DFT results

We ran DFT (r2SCAN) on Zr₂ON₂ (P1) (remark: signs depend on the cell's orientation) and found that its r62 is -1.34 pm/V, its r21 is -1.26 pm/V, its r52 is -0.29 pm/V, its r33 is -0.24 pm/V, its r23 is -0.24 pm/V and its r12 is 0.18 pm/V.